| compound | case | theory | remark | result |
|---|---|---|---|---|
| amorphous In-Zn oxide (In:Zn = 2:1) | O atom (bonded to 3 In; to 3 In and 1 Zn without the defect; 3.33 Å from the defect) at interstitial H (charge -1; as H on metal; nearest metals Zn at 1.6 Å, Zn at 2.4 Å, In at 2.7 Å, In at 3.3 Å and In at 3.4 Å) | HSE06 on r²SCAN geometries | such values missed their lab check; a learned potential made the glass; usually not the lowest form at this charge; the sign means little, as η is near 1 | ¹⁷O C_Q -3.87 MHz |
| amorphous In-Ga oxide (In:Ga = 2:1) | O atom (bonded to 3 In at 2.03 to 2.12 Å), defect-free, quenched sample 4 | r²SCAN | such values missed their lab check; a learned potential made the glass | ¹⁷O C_Q 5.46 MHz; quadrupolar asymmetry parameter η_Q 0.46 |
| amorphous multicomponent oxide with In, Ga and Zn cations in a mole ratio of 2:1:3 | O atom (bonded to 2 Ga and 1 Zn; 4.00 Å from the defect) at an O vacancy (charge +2; the missing O was bonded to 2 In and 2 Zn; nearest metals Zn at 2.1 Å, In at 2.3 Å, In at 2.3 Å, Zn at 2.4 Å and Zn at 3.5 Å) | r²SCAN | such values missed their lab check; a learned potential made the glass | ¹⁷O C_Q 4.94 MHz; quadrupolar asymmetry parameter η_Q 0.67 |
| Ga2O3 in the amorphous state | O atom (neighbours Ga at 1.81 Å (which has 4 O), Ga at 1.87 Å (5 O), Ga at 2.03 Å (6 O); 3.82 Å from the defect) at interstitial H (charge -1; as H on metal; nearest metals Ga at 1.6 Å, Ga at 1.8 Å, Ga at 2.8 Å, Ga at 2.8 Å and Ga at 3.0 Å) | HSE06 on r²SCAN geometries | such values missed their lab check; a learned potential made the glass; usually not the lowest form at this charge; includes a lasting rearrangement of the glass | ¹⁷O C_Q 3.64 MHz; quadrupolar asymmetry parameter η_Q 0.55 |
| amorphous multicomponent oxide with In, Ga and Zn cations in a mole ratio of 1:3:2 | O atom (bonded to 2 Ga and 2 Zn at 1.87 to 2.26 Å), undefected host, quenched structure no. 6 | HSE06 on r²SCAN geometries | such values missed their lab check; a learned potential made the glass | ¹⁷O C_Q 3.20 MHz |
| amorphous Ga-Zn oxide (Ga:Zn = 1:5) | O atom (bonded to 4 Zn; 2.99 Å from the defect) at an O vacancy with one H 2.1 Å away (charge -1; as H on metal; the missing O was bonded to 1 Ga and 2 Zn; the metals nearest to the vacant site are Ga at 1.4 Å, Zn at 1.7 Å, Zn at 1.7 Å, Zn at 2.9 Å and Ga at 3.2 Å) | HSE06 on r²SCAN geometries | such values missed their lab check; a learned potential made the glass; metals trap two of the electrons, and in HSE06 such forms are almost never as stable as charge +1 | ¹⁷O C_Q -1.73 MHz |
| amorphous multicomponent oxide with In, Ga and Zn cations in a mole ratio of 3:2:1 | O atom (bonded to 3 Ga; 2.89 Å from the defect) at an O vacancy holding one H (charge -1; as H on metal; the missing O was bonded to 2 In and 1 Ga; nearest metals In at 1.9 Å, In at 2.1 Å, Ga at 2.4 Å, Ga at 3.3 Å and Ga at 3.4 Å) | LAK on r²SCAN geometries | such values missed their lab check; a learned potential made the glass; it may ionize in a larger cell; metals trap two of the electrons, and in HSE06 such forms are almost never as stable as charge +1 | ¹⁷O C_Q 4.84 MHz |
| amorphous indium gallium oxide with an atomic In:Ga ratio of 3:1 | O atom (bonded to 3 In; 3.17 Å from the defect) at an O vacancy holding one H (charge +1; as H on metal; the missing O was bonded to 3 In and 1 Ga; nearest metals In at 2.0 Å, In at 2.1 Å, Ga at 2.1 Å, In at 2.7 Å and Ga at 3.7 Å) | r²SCAN | such values missed their lab check; a learned potential made the glass | ¹⁷O C_Q 3.65 MHz; quadrupolar asymmetry parameter η_Q 0.57 |
| amorphous multicomponent oxide with In, Ga and Zn cations in a mole ratio of 2:3:1 | O atom (bonded to 2 In and 1 Ga; 2.91 Å from the defect) at an O vacancy with one H 4.2 Å away (charge -1; as H on metal; the missing O was bonded to 2 In and 2 Ga; the metals nearest to the vacant site are In at 1.6 Å, Zn at 1.8 Å, Ga at 1.9 Å, Ga at 3.1 Å and Ga at 3.6 Å) | r²SCAN | such values missed their lab check; a learned potential made the glass; it may ionize in a larger cell; metals trap two of the electrons, and in HSE06 such forms are almost never as stable as charge +1 | ¹⁷O C_Q 5.08 MHz; quadrupolar asymmetry parameter η_Q 0.55 |
| amorphous Ga-Zn oxide (Ga:Zn = 2:1) | O atom (bonded to 2 Ga and 1 Zn at 1.85 to 1.88 Å) (the lower in coupling of 2 such), defect-free, quenched sample 8 | r²SCAN | such values missed their lab check; a learned potential made the glass | ¹⁷O C_Q 4.55 MHz; quadrupolar asymmetry parameter η_Q 0.31 |
| amorphous indium zinc oxide with an atomic In:Zn ratio of 1:1 | O atom (bonded to 2 In and 2 Zn; 3.40 Å from the defect) at interstitial H (charge -1; as a hydroxyl; nearest metals In at 2.2 Å, Zn at 2.3 Å, Zn at 2.3 Å, Zn at 2.5 Å and Zn at 2.8 Å) | HSE06 on r²SCAN geometries | such values missed their lab check; a learned potential made the glass; it may ionize in a larger cell; metals trap two of the electrons, and in HSE06 such forms are almost never as stable as charge +1 | ¹⁷O C_Q 4.60 MHz |
| amorphous multicomponent oxide with In, Ga and Zn cations in a mole ratio of 3:1:2 | O atom (bonded to 2 In and 2 Zn; 3.80 Å from the defect) at an O vacancy holding two H (charge +2; as one H on metal and a hydroxyl; the missing O was bonded to 4 In; nearest metals In at 2.1 Å, In at 2.3 Å, In at 2.3 Å, In at 2.6 Å and Ga at 3.5 Å) | LAK on r²SCAN geometries | such values missed their lab check; a learned potential made the glass | ¹⁷O C_Q 2.35 MHz |
| amorphous In-Ga-Zn oxide (In:Ga:Zn = 1:3:6) | O atom (bonded to 1 Ga and 2 Zn; 3.51 Å from the defect) at an O vacancy (charge 0; the missing O was bonded to 4 Zn; nearest metals Zn at 1.6 Å, Zn at 1.8 Å, Zn at 1.8 Å, Zn at 2.9 Å and Zn at 3.1 Å) | r²SCAN | such values missed their lab check; a learned potential made the glass | ¹⁷O C_Q -2.92 MHz; quadrupolar asymmetry parameter η_Q 0.36 |
| amorphous gallium zinc oxide with an atomic Ga:Zn ratio of 5:1 | O atom (bonded to 2 Ga and 1 Zn; 3.70 Å from the defect) at an O vacancy holding two H (charge +2; as one H on metal and a hydroxyl; the missing O was bonded to 3 Ga; nearest metals Ga at 1.6 Å, Ga at 2.6 Å, Ga at 3.0 Å, Ga at 3.3 Å and Ga at 3.3 Å) | HSE06 on r²SCAN geometries | such values missed their lab check; a learned potential made the glass | ¹⁷O C_Q 5.37 MHz |
| amorphous indium gallium oxide with an atomic In:Ga ratio of 1:5 | O atom (bonded to 3 Ga; 3.81 Å from the defect) at an O vacancy holding one H (charge -1; as H on metal; the missing O was bonded to 1 In and 2 Ga; nearest metals Ga at 1.4 Å, Ga at 1.6 Å, In at 2.4 Å, Ga at 2.9 Å and Ga at 3.4 Å) | r²SCAN | such values missed their lab check; a learned potential made the glass; metals trap two of the electrons, and in HSE06 such forms are almost never as stable as charge +1 | ¹⁷O C_Q 4.72 MHz; quadrupolar asymmetry parameter η_Q 0.11 |
| amorphous In-Ga-Zn oxide (In:Ga:Zn = 4:1:1) | O atom (bonded to 3 In; to 4 In without the defect; 3.20 Å from the defect) at an O vacancy holding two H (charge +2; as one H on metal and a hydroxyl; the missing O was bonded to 3 In; nearest metals In at 2.1 Å, In at 2.1 Å, In at 2.2 Å, In at 3.0 Å and In at 3.5 Å) | r²SCAN | such values missed their lab check; a learned potential made the glass; the structure isn't a minimum in HSE06 | ¹⁷O C_Q 3.79 MHz; quadrupolar asymmetry parameter η_Q 0.88 |